First-principles data

DFT-PBE predicts that Hf₂LaCsO₆ [P4/mmm] (remark: without LO-TO splitting) has a highest-frequency Γ mode without LO–TO splitting of 736 cm⁻¹. MACE-MPA-0 (machine-learned potential) gives Cs2AgYBr6 [Fm-3m] (remark: without LO-TO splitting) a highest-frequency Γ mode without LO–TO splitting of 175 cm⁻¹. MACE-MPA-0 (machine-learned potential) gives ordered Hf₀.₅Zr₀.₅SnO₄ [P4̄m2] (remark: without LO-TO splitting) a highest-frequency Γ mode without LO–TO splitting of 632 cm⁻¹. MACE-MPA-0 (machine-learned potential) gives NbGeC₂ [P3m1] (remark: without LO-TO splitting) a highest-frequency Γ mode without LO–TO splitting of 678 cm⁻¹. MACE-MPA-0+D3(BJ) (machine-learned potential) gives LiBH8O7 [P-1] (remark: without LO-TO splitting) a highest-frequency Γ mode without LO–TO splitting of 3655 cm⁻¹. DFT-PBEsol gives hexagonal close-packed titanium (remark: without LO-TO splitting) a highest-frequency Γ mode without LO–TO splitting of 192 cm⁻¹. DFT-PBE predicts that MoLi₆O₆ [R3̄] (remark: without LO-TO splitting) has a highest-frequency Γ mode without LO–TO splitting of 742 cm⁻¹. MACE-MPA-0 (machine-learned potential) gives RuTiSr₂O₆ [I4/m] (remark: without LO-TO splitting) a highest-frequency Γ mode without LO–TO splitting of 697 cm⁻¹. DFT-r2SCAN gives MnBe₃ [Pm3̄m] (remark: without LO-TO splitting) a highest-frequency Γ mode without LO–TO splitting of 587 cm⁻¹. PBE+D3(BJ) gives ordered ZnSe₀.₅Te₀.₅ [P3m1] ([0001] axis strained uniaxially by +3%) (remark: without LO-TO splitting) a highest-frequency Γ mode without LO–TO splitting of 202 cm⁻¹. PBE+D3(BJ) gives titanium disulfide (TiS₂) [P3̄m1] ([11̄00] axis strained uniaxially by -1.2%) (remark: without LO-TO splitting) a highest-frequency Γ mode without LO–TO splitting of 385 cm⁻¹. DFT (LDA) predicts that CsCaH3 [Pm-3m] (remark: without LO-TO splitting) has a highest-frequency Γ mode without LO–TO splitting of 1110 cm⁻¹. SevenNet-0 (machine-learned potential) predicts that Y₂TbO₄Cl [P4/mmm] (remark: without LO-TO splitting) has a highest-frequency Γ mode without LO–TO splitting of 535 cm⁻¹. DFT-r2SCAN predicts that B₂NAs [P4̄m2] ((110) biaxial strain, ε = -0.5%) (remark: doubtful: the differences between the cells may be largely numerical noise or rounding; without LO-TO splitting) has a highest-frequency Γ mode without LO–TO splitting of 863 cm⁻¹. rigid-ion Morse (force field) gives SnGeSiO₆ [P2] (remark: without LO-TO splitting) a highest-frequency Γ mode without LO–TO splitting of 1049 cm⁻¹. MACE-MPA-0 (machine-learned potential) predicts that PbZrBa₂O₆ [P4/mmm] (remark: without LO-TO splitting) has a highest-frequency Γ mode without LO–TO splitting of 677 cm⁻¹.